Computed values

Formula  Symmetry  Method  Remark  net magnetization [μ_B/atom]
orthorhombic Al8 Au3  Cmmm  r²SCAN  -  0.00
rhombohedral Hf1 N4 Sc1 Ti2  R3m  r²SCAN  -  0.00
orthorhombic ordered LiMg₀.₂₅Cd₀.₅Zn₀.₂₅TeBr  Pmc2₁  r²SCAN  -  0.00
rhombohedral B2 Ca1 Ge1 O6  R3̄  r²SCAN  -  0.00
Zr2TaW2C5  P3m1  r²SCAN  -  0.00
BiGe4Te5  Immm  r²SCAN+rVV10  -  0.00
monoclinic Ca2 Mn2 Nd2 O9  P2₁/c  HSE  4f moments left out  0.00
cubic In1 N2 Ni6 Tl1  Fm3̄m  r²SCAN  -  0.00
monoclinic C3 Ca2 N2  C2/m  GGA-PBEsol  -  0.00
YRh4B4  P42/nmc  r²SCAN  -  0.00
hexagonal O4 Rb1 Sc19 Zr4  P6̄m2  r²SCAN  the magnetic order is undecided  0.32
tetragonal Co1 Ge2 O6  P4₂/mnm  r²SCAN  -  0.00
IrPtSn4  P4/mmm  r²SCAN  -  0.00
monoclinic F1 O47 Sn16 Tc1 Zr7  Cm  PBE0  the magnetic order is undecided  0.06
PdTi5Te10  Cm  r²SCAN  -  0.00
triclinic Al3 Ni1 O16 V4  P1  r²SCAN+U  the magnetic order is undecided  0.01